| Formula | Case | Functional | Transition-state Ru–C bond length for the bond being broken [Å] | Magnitude of the imaginary frequency at the transition state in the rigid-slab approximation [cm⁻¹] | Transition-state net Bader charge of the adsorbate [e] | ZPVE correction to the forward barrier height [eV] |
|---|---|---|---|---|---|---|
| reaction Ru(MeCp)2* → Ru(MeCp)* + (MeCp)* on Ru(0001) precovered with 7.5 CO per nm² | slab cell with a surface area of 1.59 nm² | rev-vdW-DF2 | 2.15 | 84 | 0.44 | -0.02 |